GeInSbSe4 (R3m, #160) was studied in r2SCAN+rVV10, where its crystal density equals 5.849 g/cm³, its average nearest-neighbor distance equals 2.715 Å, its cell parameter a equals 3.971 Å, its unit-cell edge length c equals 38.98 Å and its ⟨d⟩ from the In site to its 6 NNs equals 2.775 Å.
Within r2SCAN, Zr2Nb2AlGa (Cmcm) is found to have a crystal density of 6.713 g/cm³, an average nearest-neighbor distance of 2.794 Å, a cell parameter a of 5.481 Å, a cell length b of 15.32 Å, a unit-cell edge length c of 5.481 Å and an avg. distance from Ga to its 9 NNs of 2.828 Å.
Within r2SCAN, Mo3N2 (R-3c, #167) is found to have a crystal density of 9.259 g/cm³, an average nearest-neighbor distance of 2.078 Å, a cell parameter a of 5.005 Å, a unit-cell edge length c of 15.67 Å and a ⟨d⟩ from the Mo site to its 4 NNs of 2.119 Å.
Ge2LuRu4Si2Y (Amm2, #38) was studied in r2SCAN, where its crystal density equals 8.570 g/cm³, its average nearest-neighbor distance equals 2.521 Å, its cell parameter a equals 5.920 Å, its cell length b equals 5.921 Å, its unit-cell edge length c equals 9.613 Å and its avg. distance from Y to its 18 NNs equals 3.242 Å.
LiO2Sb (C2/c, #15) was studied in r2SCAN, where its crystal density equals 4.162 g/cm³, its average nearest-neighbor distance equals 1.981 Å, its cell parameter a equals 6.963 Å, its cell length b equals 9.184 Å, its unit-cell edge length c equals 5.261 Å and its lattice parameter β (conventional cell) equals 130.3 deg.
HfZr2Se6 (P-31m) was studied in r2SCAN+rVV10, where its crystal density equals 6.044 g/cm³, its average nearest-neighbor distance equals 2.674 Å, its cell parameter a equals 6.540 Å, its unit-cell edge length c equals 6.192 Å and its avg. distance from Zr to its 6 NNs equals 2.691 Å.
Within r2SCAN, LaOsSi3 (I4mm) is found to have a crystal density of 7.478 g/cm³, an average nearest-neighbor distance of 2.522 Å, a cell parameter a of 4.283 Å, a unit-cell edge length c of 10.01 Å and a ⟨d⟩ from the Os site to its 5 NNs of 2.379 Å.
KScSe2 (R3m, #160) was studied in r2SCAN, where its crystal density equals 3.502 g/cm³, its average nearest-neighbor distance equals 2.825 Å, its cell parameter a equals 4.000 Å, its unit-cell edge length c equals 24.84 Å and its ⟨d⟩ from the K site to its 4 NNs equals 3.173 Å.